Relaxed structures from a DFT study of cyclo[CCHCHCHCHCH] adsorbed on Si-terminated Mo3Si(110) precovered with 17.7 Si per nm²

They can include metastable forms and reference structures, such as a clean host or a free molecule. Learned potentials proposed many of the starting structures, and made any amorphous part.

A slab (C6H5Mo48Si48), relaxed in rev-vdW-DF2 with the first 32 atoms held:
107
Lattice="11.9807 0 0 -3.9936 11.2955 0 0 0 27.5" pbc="T T F"
Si 5.99 0 6
Si 9.984 1.412 6
Si 1.997 2.824 6
Si 5.99 4.236 6
Si -1.997 5.648 6
Si 1.997 7.06 6
Si 5.99 8.472 6
Si -1.997 9.884 6
Mo 0.499 0.706 6.865
Mo 3.494 0.706 6.865
Mo -0.499 3.53 6.865
Mo 8.486 3.53 6.865
Mo 4.493 6.354 6.865
Mo 7.488 6.354 6.865
Mo 0.499 9.178 6.865
Mo 3.494 9.178 6.865
Mo 7.987 0.706 7.729
Mo 5.99 2.118 7.729
Mo 3.994 3.53 7.729
Mo 1.997 4.942 7.729
Mo 0 6.354 7.729
Mo -1.997 7.766 7.729
Mo 7.987 9.178 7.729
Mo 5.99 10.589 7.729
Mo 1.498 2.118 8.594
Mo 10.483 2.118 8.594
Mo 6.489 4.942 8.594
Mo 9.485 4.942 8.594
Mo 2.496 7.766 8.594
Mo 5.491 7.766 8.594
Mo -1.498 10.589 8.594
Mo 1.498 10.589 8.594
Si -0.004 4.226 9.441
Si 7.976 7.041 9.436
Si 0.006 0.012 9.467
Si 3.971 1.385 9.466
Si 7.995 2.823 9.46
Si 4.004 5.656 9.457
Si 0.007 8.485 9.459
Si 3.974 9.858 9.461
Mo 6.532 0.748 10.31
Mo 9.444 0.664 10.301
Mo 5.468 3.461 10.286
Mo 2.531 3.58 10.304
Mo 1.463 6.291 10.284
Mo -1.451 6.408 10.31
Mo -2.531 9.147 10.288
Mo 6.513 9.212 10.292
Mo -0.012 2.145 11.147
Mo 7.984 4.918 11.123
Mo 1.96 0.683 11.229
Mo 9.992 3.548 11.158
Mo 5.987 6.328 11.184
Mo 3.992 7.729 11.208
Mo 1.977 9.164 11.199
Mo -0.022 10.567 11.188
Mo 8.413 7.65 12.04
Mo 4.426 1.987 12.111
Mo 4.421 10.448 12.118
Mo 0.49 4.856 12.203
Mo -0.507 7.83 12.206
Mo 7.511 10.706 12.179
Mo 7.537 2.168 12.302
Mo 3.594 4.994 12.257
Si 1.845 7.02 12.608
Si 6.075 0.027 12.726
Si 9.903 1.291 12.717
Si 2.063 2.898 12.697
Si 5.914 4.12 12.687
Si -1.92 5.698 12.681
Si 6.134 8.564 12.748
Si -2.146 9.705 12.755
Si 7.229 5.992 13.521
Si 3.247 0.401 13.611
Si 0.633 1.13 13.612
Si -0.715 3.124 13.634
Si 8.975 3.698 13.635
Si 4.789 6.7 13.623
Si 3.289 8.833 13.616
Si 0.556 9.661 13.605
Si 2.155 5.412 14.333
Si 8.023 0.526 14.366
Si 5.688 1.927 14.383
Si 3.857 3.439 14.354
Si 5.961 10.448 14.379
Si -1.619 6.776 14.74
Si 8.227 7.835 14.702
Si -3.54 10.24 14.701
Si 7.018 3.973 14.961
Si 1.682 2.725 15.225
Si 0.075 4.707 15.182
Si 2.127 7.563 15.336
Si 5.865 8.11 15.319
Si 1.917 11.051 15.349
Si -0.108 8.412 15.458
Si 2.143 0.379 15.761
H 3.809 5.448 16.609
C 3.04 7.446 16.985
C 3.772 6.289 17.31
H 2.448 9.408 17.693
C 3.014 8.5 17.915
C 4.465 6.191 18.516
H 5.03 5.284 18.743
C 3.717 8.407 19.116
C 4.446 7.255 19.417
H 3.692 9.239 19.822
H 4.997 7.186 20.356

A slab (C6H5Mo48Si48), relaxed in rev-vdW-DF2 with the first 32 atoms held:
107
Lattice="11.9807 0 0 -3.9936 11.2955 0 0 0 27.5" pbc="T T F"
Si 5.99 0 6
Si 9.984 1.412 6
Si 1.997 2.824 6
Si 5.99 4.236 6
Si -1.997 5.648 6
Si 1.997 7.06 6
Si 5.99 8.472 6
Si -1.997 9.884 6
Mo 0.499 0.706 6.865
Mo 3.494 0.706 6.865
Mo -0.499 3.53 6.865
Mo 8.486 3.53 6.865
Mo 4.493 6.354 6.865
Mo 7.488 6.354 6.865
Mo 0.499 9.178 6.865
Mo 3.494 9.178 6.865
Mo 7.987 0.706 7.729
Mo 5.99 2.118 7.729
Mo 3.994 3.53 7.729
Mo 1.997 4.942 7.729
Mo 0 6.354 7.729
Mo -1.997 7.766 7.729
Mo 7.987 9.178 7.729
Mo 5.99 10.589 7.729
Mo 1.498 2.118 8.594
Mo 10.483 2.118 8.594
Mo 6.489 4.942 8.594
Mo 9.485 4.942 8.594
Mo 2.496 7.766 8.594
Mo 5.491 7.766 8.594
Mo -1.498 10.589 8.594
Mo 1.498 10.589 8.594
Si 7.992 2.827 9.444
Si -0.002 4.237 9.434
Si 7.977 7.043 9.438
Si 0.014 0.002 9.47
Si 3.964 1.385 9.479
Si 4.004 5.664 9.464
Si -0.001 8.491 9.471
Si 3.981 9.853 9.46
Mo 6.519 0.744 10.289
Mo 9.459 0.65 10.287
Mo 5.449 3.482 10.277
Mo 2.532 3.588 10.293
Mo 1.471 6.33 10.308
Mo -1.46 6.418 10.3
Mo -2.538 9.147 10.301
Mo 6.527 9.226 10.302
Mo -0.011 2.124 11.133
Mo 9.979 3.524 11.131
Mo 7.971 4.909 11.154
Mo 5.991 6.347 11.164
Mo 3.972 7.739 11.211
Mo 1.966 9.163 11.181
Mo -0.025 10.571 11.241
Mo 1.968 0.702 11.254
Mo 4.423 2.064 12.144
Mo 0.411 4.823 12.07
Mo 8.359 7.652 12.055
Mo 4.437 10.456 12.099
Mo 7.58 2.136 12.18
Mo 3.564 5.058 12.202
Mo -0.497 7.835 12.24
Mo 7.545 10.707 12.277
Si 6.034 0.103 12.726
Si 9.928 1.316 12.701
Si 2.048 2.986 12.72
Si 5.94 4.114 12.7
Si -1.967 5.725 12.656
Si 6.066 8.568 12.724
Si -2.119 9.696 12.739
Si 1.819 6.933 12.759
Si 3.322 0.445 13.608
Si 0.652 1.207 13.639
Si -0.848 3.233 13.608
Si 7.458 5.818 13.597
Si 5.079 6.474 13.594
Si 3.283 8.874 13.618
Si 8.765 3.721 13.684
Si 0.933 9.471 13.67
Si 8.018 0.529 14.321
Si 5.949 2.145 14.335
Si 3.874 3.556 14.389
Si 5.995 10.515 14.381
Si 2.778 5.823 14.637
Si 0.567 4.888 14.736
Si -1.209 6.584 14.732
Si 8.42 7.705 14.75
Si -3.475 10.207 14.73
Si -0.992 8.938 14.911
Si 6.053 8.181 15.209
Si 1.714 2.738 15.266
Si 6.095 4.4 15.309
Si 1.905 11.219 15.346
Si 3.807 7.696 15.66
Si 2.27 0.341 15.768
H 1.105 7.303 16.871
C 2.944 8.422 17.155
C 1.616 8.074 17.455
H 4.613 9.694 17.704
C 3.58 9.409 17.926
C 0.931 8.722 18.483
H -0.107 8.457 18.693
C 2.898 10.047 18.96
C 1.57 9.71 19.233
H 3.399 10.818 19.547
H 1.032 10.221 20.033

A slab (C6H5Mo48Si48), relaxed in rev-vdW-DF2 with the first 32 atoms held:
107
Lattice="11.9807 0 0 -3.9936 11.2955 0 0 0 27.5" pbc="T T F"
Si 5.99 0 6
Si 9.984 1.412 6
Si 1.997 2.824 6
Si 5.99 4.236 6
Si -1.997 5.648 6
Si 1.997 7.06 6
Si 5.99 8.472 6
Si -1.997 9.884 6
Mo 0.499 0.706 6.865
Mo 3.494 0.706 6.865
Mo -0.499 3.53 6.865
Mo 8.486 3.53 6.865
Mo 4.493 6.354 6.865
Mo 7.488 6.354 6.865
Mo 0.499 9.178 6.865
Mo 3.494 9.178 6.865
Mo 7.987 0.706 7.729
Mo 5.99 2.118 7.729
Mo 3.994 3.53 7.729
Mo 1.997 4.942 7.729
Mo 0 6.354 7.729
Mo -1.997 7.766 7.729
Mo 7.987 9.178 7.729
Mo 5.99 10.589 7.729
Mo 1.498 2.118 8.594
Mo 10.483 2.118 8.594
Mo 6.489 4.942 8.594
Mo 9.485 4.942 8.594
Mo 2.496 7.766 8.594
Mo 5.491 7.766 8.594
Mo -1.498 10.589 8.594
Mo 1.498 10.589 8.594
Si 0 4.233 9.439
Si 0.002 8.478 9.45
Si 0.009 0.016 9.463
Si 3.982 1.387 9.459
Si 7.989 2.831 9.469
Si 4.014 5.661 9.474
Si 7.959 7.043 9.467
Si 3.981 9.849 9.461
Mo 6.545 0.75 10.299
Mo 9.448 0.664 10.294
Mo 5.471 3.473 10.289
Mo 2.548 3.581 10.289
Mo 1.492 6.319 10.306
Mo -1.483 6.413 10.297
Mo -2.562 9.127 10.286
Mo 6.527 9.225 10.281
Mo 9.966 3.55 11.136
Mo 1.969 0.685 11.191
Mo -0.015 2.136 11.167
Mo 7.965 4.937 11.165
Mo 5.978 6.331 11.223
Mo 3.966 7.707 11.248
Mo 1.984 9.134 11.176
Mo -0.012 10.555 11.175
Mo 4.42 1.978 12.097
Mo 0.43 4.843 12.091
Mo -0.447 7.781 12.138
Mo 4.426 10.482 12.106
Mo 8.398 7.728 12.223
Mo 7.547 2.184 12.339
Mo 3.556 4.955 12.261
Mo 7.518 10.714 12.268
Si -1.975 9.714 12.641
Si 6.074 0.079 12.697
Si 9.929 1.335 12.698
Si 2.032 2.919 12.665
Si 5.881 4.102 12.707
Si -2.012 5.755 12.676
Si 6.052 8.594 12.651
Si 1.866 6.879 12.832
Si 0.831 9.521 13.493
Si 3.291 0.353 13.561
Si 0.751 1.054 13.628
Si -0.609 3.152 13.628
Si 7.17 5.998 13.605
Si 3.336 8.841 13.559
Si 9.078 3.658 13.675
Si 4.787 6.681 13.701
Si 5.941 10.488 14.336
Si 7.99 0.522 14.377
Si 5.692 1.974 14.415
Si 3.72 3.257 14.418
Si 8.442 9.592 14.408
Si 1.077 4.765 14.575
Si -0.909 6.059 14.71
Si 7.086 3.933 14.956
Si -0.354 8.28 15.055
Si 3.332 5.483 15.217
Si 8.375 7.355 15.16
Si 2.073 7.706 15.24
Si 6.098 8.232 15.238
Si 1.874 11.057 15.329
Si 1.544 2.484 15.431
Si -1.509 10.44 15.51
C 5.246 8.061 16.904
H 4.284 10.005 16.895
H 6.068 6.08 17.243
C 4.429 9.07 17.441
C 5.425 6.874 17.637
C 3.802 8.894 18.675
C 4.793 6.697 18.867
H 3.166 9.686 19.076
H 4.937 5.768 19.421
C 3.977 7.706 19.384
H 3.481 7.565 20.346

A slab (C6H5Mo48Si48), relaxed in rev-vdW-DF2 with the first 32 atoms held:
107
Lattice="11.9807 0 0 -3.9936 11.2955 0 0 0 27.5" pbc="T T F"
Si 5.99 0 6
Si 9.984 1.412 6
Si 1.997 2.824 6
Si 5.99 4.236 6
Si -1.997 5.648 6
Si 1.997 7.06 6
Si 5.99 8.472 6
Si -1.997 9.884 6
Mo 0.499 0.706 6.865
Mo 3.494 0.706 6.865
Mo -0.499 3.53 6.865
Mo 8.486 3.53 6.865
Mo 4.493 6.354 6.865
Mo 7.488 6.354 6.865
Mo 0.499 9.178 6.865
Mo 3.494 9.178 6.865
Mo 7.987 0.706 7.729
Mo 5.99 2.118 7.729
Mo 3.994 3.53 7.729
Mo 1.997 4.942 7.729
Mo 0 6.354 7.729
Mo -1.997 7.766 7.729
Mo 7.987 9.178 7.729
Mo 5.99 10.589 7.729
Mo 1.498 2.118 8.594
Mo 10.483 2.118 8.594
Mo 6.489 4.942 8.594
Mo 9.485 4.942 8.594
Mo 2.496 7.766 8.594
Mo 5.491 7.766 8.594
Mo -1.498 10.589 8.594
Mo 1.498 10.589 8.594
Si -0.011 4.223 9.447
Si 3.992 9.858 9.448
Si 0.004 0.011 9.464
Si 3.973 1.4 9.459
Si 8.003 2.848 9.464
Si 4.011 5.66 9.461
Si 7.971 7.041 9.473
Si 0.012 8.492 9.457
Mo 9.455 0.652 10.298
Mo 6.53 0.755 10.274
Mo 5.462 3.479 10.281
Mo 2.529 3.577 10.299
Mo 1.461 6.291 10.274
Mo -1.467 6.419 10.291
Mo -2.551 9.132 10.292
Mo 6.524 9.208 10.317
Mo 1.973 0.694 11.203
Mo 0.004 2.14 11.174
Mo 10.006 3.562 11.178
Mo 8 4.954 11.214
Mo 6.001 6.353 11.232
Mo 3.988 7.737 11.192
Mo 2.009 9.194 11.166
Mo 0.009 10.613 11.177
Mo -0.433 7.857 12.104
Mo 4.436 10.442 12.116
Mo 4.406 2.056 12.169
Mo 7.586 2.15 12.165
Mo 0.475 4.867 12.188
Mo 3.536 5.025 12.172
Mo 8.437 7.74 12.218
Mo 7.526 10.684 12.21
Si 1.883 7.012 12.606
Si 6.09 0.13 12.7
Si 9.928 1.287 12.721
Si 2.02 2.912 12.732
Si 5.908 4.094 12.707
Si -1.886 5.772 12.668
Si -1.988 9.768 12.661
Si 6.065 8.518 12.767
Si 0.76 9.639 13.481
Si 3.238 0.446 13.596
Si 0.578 1.143 13.631
Si -0.913 3.183 13.59
Si 7.261 5.874 13.593
Si 8.668 3.796 13.67
Si 4.815 6.552 13.661
Si 3.263 8.845 13.658
Si 8.059 0.585 14.329
Si 5.974 2.123 14.34
Si 2.133 5.306 14.335
Si 5.948 10.457 14.346
Si 3.873 3.541 14.392
Si 8.414 9.712 14.448
Si -1.732 6.406 14.912
Si -0.285 8.215 14.986
Si 8.047 7.487 15.103
Si 0.087 4.545 15.175
Si 1.741 2.536 15.318
Si 6.03 4.361 15.325
Si 1.971 7.507 15.299
Si 5.622 8.192 15.31
Si 1.938 11.16 15.277
Si -1.415 10.403 15.499
H 3.9 5.803 16.83
C 2.636 7.557 17.054
C 3.55 6.588 17.507
H 1.474 9.297 17.63
C 2.193 8.54 17.955
C 4.018 6.61 18.82
H 4.729 5.851 19.153
C 2.666 8.563 19.267
C 3.581 7.601 19.699
H 2.313 9.334 19.955
H 3.948 7.622 20.726

A slab (C6H5Mo48Si48), relaxed in rev-vdW-DF2 with the first 32 atoms held:
107
Lattice="11.9807 0 0 -3.9936 11.2955 0 0 0 27.5" pbc="T T F"
Si 5.99 0 6
Si 9.984 1.412 6
Si 1.997 2.824 6
Si 5.99 4.236 6
Si -1.997 5.648 6
Si 1.997 7.06 6
Si 5.99 8.472 6
Si -1.997 9.884 6
Mo 0.499 0.706 6.865
Mo 3.494 0.706 6.865
Mo -0.499 3.53 6.865
Mo 8.486 3.53 6.865
Mo 4.493 6.354 6.865
Mo 7.488 6.354 6.865
Mo 0.499 9.178 6.865
Mo 3.494 9.178 6.865
Mo 7.987 0.706 7.729
Mo 5.99 2.118 7.729
Mo 3.994 3.53 7.729
Mo 1.997 4.942 7.729
Mo 0 6.354 7.729
Mo -1.997 7.766 7.729
Mo 7.987 9.178 7.729
Mo 5.99 10.589 7.729
Mo 1.498 2.118 8.594
Mo 10.483 2.118 8.594
Mo 6.489 4.942 8.594
Mo 9.485 4.942 8.594
Mo 2.496 7.766 8.594
Mo 5.491 7.766 8.594
Mo -1.498 10.589 8.594
Mo 1.498 10.589 8.594
Si 0.004 8.485 9.443
Si 0.005 0.023 9.467
Si 3.975 1.39 9.461
Si 7.993 2.831 9.472
Si 0.001 4.221 9.454
Si 4.011 5.653 9.468
Si 7.965 7.042 9.464
Si 3.982 9.858 9.457
Mo 9.443 0.667 10.303
Mo 6.538 0.754 10.306
Mo 5.472 3.463 10.29
Mo 2.534 3.571 10.312
Mo 1.481 6.287 10.285
Mo -1.465 6.409 10.281
Mo -2.572 9.14 10.276
Mo 6.521 9.234 10.282
Mo 9.991 3.548 11.149
Mo 1.957 0.687 11.212
Mo -0.013 2.131 11.187
Mo 7.99 4.933 11.168
Mo 5.994 6.33 11.21
Mo 3.978 7.715 11.218
Mo 1.986 9.158 11.159
Mo -0.006 10.578 11.169
Mo 4.41 1.996 12.125
Mo -0.467 7.818 12.094
Mo 4.418 10.461 12.134
Mo 0.492 4.869 12.191
Mo 8.413 7.723 12.191
Mo 7.529 2.179 12.34
Mo 3.563 4.984 12.261
Mo 7.515 10.687 12.293
Si 6.067 8.572 12.643
Si -1.997 9.734 12.62
Si 6.074 0.072 12.713
Si 9.899 1.296 12.721
Si 2.029 2.911 12.724
Si 5.874 4.105 12.704
Si -1.94 5.761 12.654
Si 1.838 7.017 12.68
Si 7.221 5.936 13.542
Si 0.773 9.536 13.479
Si 3.253 0.383 13.555
Si -0.711 3.124 13.588
Si 9.002 3.72 13.631
Si 4.809 6.655 13.646
Si 3.315 8.826 13.567
Si 0.656 1.084 13.66
Si 8.007 0.526 14.395
Si 5.65 1.943 14.417
Si 3.743 3.376 14.406
Si 5.924 10.422 14.377
Si 2.382 5.565 14.49
Si 8.529 9.706 14.47
Si -1.382 6.29 14.857
Si 7.056 3.906 14.967
Si 8.311 7.417 15.031
Si 0.359 4.562 15.09
Si -0.197 8.258 15.135
Si 6.011 8.128 15.234
Si 1.891 11.035 15.34
Si 1.665 2.413 15.425
Si 2.217 7.821 15.454
Si -1.341 10.44 15.546
H 5.395 5.719 16.828
C 5.178 7.879 16.901
H 4.796 9.98 17.276
C 5.012 6.574 17.396
C 4.684 8.959 17.65
C 4.344 6.352 18.598
C 4.024 8.735 18.859
H 4.209 5.332 18.964
C 3.844 7.434 19.328
H 3.634 9.581 19.428
H 3.314 7.259 20.265

A slab (Mo48Si48), relaxed in rev-vdW-DF2 with the first 32 atoms held:
96
Lattice="11.9807 0 0 -3.9936 11.2955 0 0 0 27.5" pbc="T T F"
Si 5.99 0 6
Si 9.984 1.412 6
Si 1.997 2.824 6
Si 5.99 4.236 6
Si -1.997 5.648 6
Si 1.997 7.06 6
Si 5.99 8.472 6
Si -1.997 9.884 6
Mo 0.499 0.706 6.865
Mo 3.494 0.706 6.865
Mo -0.499 3.53 6.865
Mo 8.486 3.53 6.865
Mo 4.493 6.354 6.865
Mo 7.488 6.354 6.865
Mo 0.499 9.178 6.865
Mo 3.494 9.178 6.865
Mo 7.987 0.706 7.729
Mo 5.99 2.118 7.729
Mo 3.994 3.53 7.729
Mo 1.997 4.942 7.729
Mo 0 6.354 7.729
Mo -1.997 7.766 7.729
Mo 7.987 9.178 7.729
Mo 5.99 10.589 7.729
Mo 1.498 2.118 8.594
Mo 10.483 2.118 8.594
Mo 6.489 4.942 8.594
Mo 9.485 4.942 8.594
Mo 2.496 7.766 8.594
Mo 5.491 7.766 8.594
Mo -1.498 10.589 8.594
Mo 1.498 10.589 8.594
Si 7.991 2.829 9.445
Si -0.002 4.235 9.431
Si 7.973 7.041 9.438
Si 0.012 0.001 9.473
Si 3.968 1.385 9.478
Si 4.002 5.666 9.458
Si 0 8.488 9.474
Si 3.982 9.85 9.463
Mo 6.523 0.743 10.287
Mo 9.462 0.652 10.286
Mo 5.456 3.477 10.28
Mo 2.531 3.587 10.288
Mo 1.469 6.324 10.304
Mo -1.46 6.411 10.302
Mo -2.536 9.147 10.292
Mo 6.529 9.222 10.305
Mo -0.005 2.125 11.135
Mo 9.984 3.523 11.132
Mo 1.975 0.701 11.249
Mo 7.979 4.907 11.159
Mo 5.988 6.324 11.16
Mo 3.985 7.73 11.227
Mo 1.976 9.155 11.182
Mo -0.017 10.564 11.242
Mo 8.37 7.65 12.043
Mo 4.429 2.054 12.134
Mo 0.409 4.821 12.071
Mo 4.44 10.461 12.095
Mo 7.577 2.143 12.178
Mo 3.574 5.043 12.179
Mo -0.493 7.829 12.237
Mo 7.551 10.714 12.272
Si 6.049 0.095 12.719
Si 9.928 1.324 12.703
Si 2.054 2.989 12.721
Si 5.928 4.117 12.713
Si -1.978 5.725 12.664
Si 6.096 8.571 12.728
Si -2.111 9.693 12.731
Si 1.824 6.923 12.754
Si 3.321 0.446 13.606
Si 0.641 1.223 13.639
Si -0.891 3.248 13.616
Si 7.33 5.888 13.591
Si 4.917 6.621 13.65
Si 3.295 8.872 13.624
Si 8.705 3.781 13.691
Si 0.926 9.477 13.658
Si 8.033 0.557 14.315
Si 5.925 2.112 14.339
Si 3.89 3.593 14.376
Si 5.991 10.523 14.37
Si 2.772 5.85 14.644
Si 0.566 4.859 14.742
Si -1.203 6.566 14.742
Si 8.418 7.703 14.741
Si -3.454 10.202 14.713
Si -0.98 8.911 14.915
Si 6.047 8.215 15.216
Si 1.742 2.736 15.255
Si 6.113 4.365 15.305
Si 1.942 11.178 15.354
Si 2.272 0.342 15.766
Si 3.715 7.807 15.757
